{"compound": "NaAgZnSnS4", "space_group": "I-4, tetragonal", "method": "r²SCAN", "static dielectric constant ε0": 8.1}
{"compound": "K2BaTa2O7", "space_group": "I4/mmm, tetragonal", "method": "GGA-PBEsol", "bulk modulus B0 [GPa]": 107}
{"compound": "Ag2CdGeS2Te2", "space_group": "C2, monoclinic", "method": "HSE", "atomic volume [Å3/atom]": 27.4}
{"compound": "C15 TiCo2", "space_group": "Fd-3m, cubic", "system": "+1% biaxial strain in the (110) plane", "method": "GGA-PBEsol", "lowest q = 0 optical phonon frequency ν_opt (minus sign if imaginary) [1/cm]": -39.68}
{"compound": "IrCuGaAl", "space_group": "Cmme, orthorhombic", "method": "r2SCAN+SOC", "ΔEf [eV per atom]": -0.54}
{"compound": "TaW2Ti", "space_group": "Imm2, orthorhombic", "method": "MACE-MPA-0 (machine-learned potential)", "ΔEf [eV per atom]": -0.07}
{"compound": "InAl3N2As2", "space_group": "P3m1, trigonal", "method": "GGA-PBEsol", "bulk modulus B0 [GPa]": 97}
{"compound": "ordered GaTe0.5S0.5", "space_group": "R3m, rhombohedral", "system": "at 2 GPa", "method": "r2SCAN+rVV10", "computed minimum direct band gap [eV]": 0.802}
{"compound": "Hf2TiRu3Fe3Ge3", "space_group": "Imm2, orthorhombic", "method": "r²SCAN", "remark": "doubtful", "average electron effective mass [mₑ]": 1.09}
{"compound": "PtAuAg2", "space_group": "P-6m2, hexagonal", "method": "SOGGA", "D(E) averaged from about 0.2 eV below to about 0.2 eV above EF [states/eV per atom]": 0.319, "average electron speed at the Fermi level [10⁵ m/s]": 9.741, "free-carrier plasma energy averaged over all directions [eV]": 7.229, "ħω_p,ab [eV]": 7.720, "orientation-averaged ρλ product [10⁻¹⁶ Ω m²]": 9.326, "in-plane ρ0 × λ (⊥ c) [10⁻¹⁶ Ω m²]": 7.966}
{"compound": "ReNi5", "space_group": "Cmmm, orthorhombic", "method": "GGA-PBEsol", "lowest q = 0 optical phonon frequency ν_opt (minus sign if imaginary) [1/cm]": 158.0}
{"compound": "GaAsSiO", "space_group": "P4/nmm, tetragonal", "method": "r²SCAN", "computed VBM–CBM gap [eV]": 0.00}
{"compound": "CuGaBr4", "space_group": "I-4", "method": "r²SCAN", "computed VBM–CBM gap [eV]": 2.12}
{"compound": "Ta3Ru", "space_group": "Immm, orthorhombic", "method": "GGA-PBEsol", "D(E) averaged from about 0.2 eV below to about 0.2 eV above EF [states/eV per atom]": 0.549, "average electron speed at the Fermi level [10⁵ m/s]": 5.125, "free-carrier plasma energy averaged over all directions [eV]": 5.443, "orientation-averaged ρλ product [10⁻¹⁶ Ω m²]": 10.56, "E − E(P4/mmm) [meV/atom]": 25.20}
{"compound": "LiZn2InO4", "space_group": "I-42m, tetragonal", "method": "MACE-MPA-0 (machine-learned potential)", "c44 [GPa]": 53.51, "Poisson's ratio νH in the Hill approximation": 0.334}
{"compound": "calcium titanium oxide (CaTiO3)", "space_group": "R-3, rhombohedral", "method": "SOGGA", "ΔEf [eV per atom]": -3.16, "expt.": "CaTiO3 (orthorhombic perovskite, Pnma): formation enthalpy -1660.6 kJ/mol (298 K)"}